rev-vdW-DF2//r2SCAN+rVV10 predicts that the removal of one surface atom as H2O(g) on HBr-dosed m-WO3(001), initially clean, at an uptake of 5.5 HBr nm⁻² (1.08 nm² surface cell) (remark: not checked against measurements; an upper bound) has an energy required for removal at the least strongly held site found, any ligands being taken from the surface of 1.02 eV. r2SCAN on r2SCAN+rVV10 geometries predicts that the reaction Si-N + H2S → Si-SH + H-N of one molecule with one Si-N bond in amorphous SiOCN with 11 at.% H (Si40O40N18C10H14 model) (site-averaged over 3 representative bonds) (remark: the same calculation in r2SCAN+rVV10 missed its lab check on reaction energies; the glass is a bond-switching model; at some sites the attacked bond doesn't fully break) has an energy of reaction from the separated gas molecule and glass, negative when energetically favored of 1.86 eV. optB88-vdW//rev-vdW-DF2 predicts that C–SiI3 bond scission in cyclo[CH(SiI3)CHCHCHCH]* giving (Cp)* + SiI3* on Mo/Si-terminated tetragonal MoSi2(110) (remark: the same calculation in rev-vdW-DF2 missed its lab check; the path may rise further; only an estimate, as no saddle converged) has an activation energy from the adsorbed reactant of 0.30 eV and an apparent activation energy relative to the gas-phase reactant of -2.73 eV. ωB97M-V/SMD//B3LYP-D4 predicts that the HF-mediated cleavage, with H3PO4, of the Si–O bond in the SiO_xN_y cluster Si(NH2)(OH)2–OSiH3 in aqueous solution (1 M pre-complexed etchant, +3 explicit H2O, associative route) (remark: this method missed its lab check; probably overstates the barrier, as another protonated group would leave first) has a ΔG‡ at 25 °C (maximum rise in G from the reactants or any prior on- or off-path minimum) of 59.3 kJ mol⁻¹ and a log₁₀(k_TST/s⁻¹) per bond (25 °C, [preassociated etchant] = 1 M) of 2.4. HSE06 predicts that a pair made of indium replacing gallium and hydrogen in an interstitial position (In_Ga–H_i) in α-gallium nitride (global-minimum configuration found for each charge state) (remark: not checked against measurements) has a thermodynamic transition level ε(+1/-1) relative to the valence band maximum at a hydrostatic volumetric strain of -1.5% of 2.840 eV, a thermodynamic transition level ε(+1/-1) relative to the valence band maximum at a hydrostatic volumetric strain of +1.5% of 2.826 eV, a thermodynamic transition level ε(+1/-1) relative to the valence band maximum under -2% biaxial strain in the (001) plane of 2.768 eV, a thermodynamic transition level ε(+1/-1) relative to the valence band maximum under +2% biaxial strain in the (001) plane of 2.752 eV, a Fermi level above EV at which the stable charge state changes between +1 and -1, for the lowest-energy defect orientation at -1% strain under uniaxial stress along [100] of 2.791 eV and a Fermi level above EV at which the stable charge state changes between +1 and -1, for the lowest-energy defect orientation at +1% strain under uniaxial stress along [100] of 2.821 eV. HSE06 on r2SCAN geometries gives an O atom (bonded to 3 In; to 4 In without the defect; 3.87 Å from the defect) at interstitial H (charge +1; as a hydroxyl; nearest metals Zn at 2.4 Å, In at 2.7 Å, In at 2.8 Å, In at 3.0 Å and In at 3.5 Å) in amorphous ternary oxide containing indium and zinc in a mole ratio of 5 to 1 (remark: such values missed their lab check; a learned potential made the glass) a nuclear quadrupole coupling constant C_Q of ¹⁷O of 2.40 MHz. r2SCAN-D4//ωB97X-D3(BJ) predicts that the gas-phase ion-pair formation e⁻ + NiH(iPr-amd) → NiH⁻ + iPr-amd⁺ (rearranged) + e⁻ (iPr-amd: N,N'-diisopropylacetamidinato) (remark: not checked against measurements; a ground state's spin is unsure) has a 0 K thermochemical threshold energy of 8.31 eV. LC-ωPBE-D3(BJ)/SMD//B3LYP-D4 gives the aqueous cleavage of the Si-O bond of Si(OH)3-OPO(OH)2 (a cluster model of phosphosilicate glass) by F⁻ with NH4⁺ (1 M pre-complexed etchant, +3 explicit H2O, associative route) (remark: this method missed its lab check; the change with temperature is unreliable) a log₁₀(k_TST/s⁻¹) per bond (80 °C, [preassociated etchant] = 1 M) of 7.4.